We ran LDA on PbGe₁₃ [I4̄m2] (remark: doubtful: it includes the strain energy of another functional's geometry) and found that its formation enthalpy is 0.06 eV/atom. When MgLaPd2Al [I-4m2] is calculated with TM, the formation enthalpy is -0.62 eV/atom. When Mo2SnS6 [P-3m1] is calculated with mBEEF (remark: doubtful: it includes the strain energy of another functional's geometry), the formation enthalpy is -0.39 eV/atom. We ran LDA on Zn2SiGeN4 [Pc] (remark: doubtful: it includes the strain energy of another functional's geometry) and found that its formation enthalpy is -0.86 eV/atom. We ran PBEsol on BeAu₂SiSe₄ [I4̄2m] and found that its formation enthalpy is -0.19 eV/atom. When FeRuRhGe [F4̄3m] is calculated with LDA, the formation enthalpy is -0.17 eV/atom. When Pb3ZnSTe3 [R3m] is calculated with LDA, the formation enthalpy is -0.35 eV/atom. We ran r2SCAN-L on Cu₂Si [Immm] (remark: doubtful: it includes the strain energy of another functional's geometry) and found that its formation enthalpy is 0.09 eV/atom.